Compound  Space group  Case  Theory  Lowest zone-center optical phonon frequency (negative if imaginary) [cm⁻¹]
Li2CdSiS2Te2  C2  -  SG4  50.65
Au2InSn  R3m  -  MACE-MPA-0 (machine-learned potential)  56.86
SnSi5CGe5  P3m1  -  PET-OMAD-S (machine-learned potential)  39.79
TaPt2Ni  Pmmn  -  EAM (force field)  56.52
Sr2FeTaO6  P4/mmm  -  PET-OMat-S (machine-learned potential)  70.89
Ti3Fe2Pd  P4/mmm  -  EAM (force field)  109.4
Ta6C3N  R3  -  PET-MAD-S 1.6 (machine-learned potential)  101.7
RhCo6Al  P-6m2  -  PET-OMat-S (machine-learned potential)  105.5
LaCdPS  R-3m  -  PBEsol  52.88
Tl2MgH4  I4/mmm  -  HSE06  -160.4
Ti2Ru4Ni2B  I4/mmm  -  MACE-MPA-0 (machine-learned potential)  88.98
B2Al2NP3  P3m1  -  PBEsol  81.16
Ta3Ru3Ga2  R3m  -  PET-MAD-S 1.6 (machine-learned potential)  84.37
ScSbSe3  -  2D sheet, -0.8% biaxial strain in its plane  PET-OMAD-S (machine-learned potential)  55.88
Ru3Ag2Cu2  I4mm  -  SevenNet-0 (machine-learned potential)  43.18
Al3Ga3P2As4  P3m1  -  GFN1-xTB (tight binding)  33.94